DFT results

r2SCAN meta-GGA predicts that YB4 in P4/mbm has a contrast of the reflectance between polarisations at 350 nm of 6 points.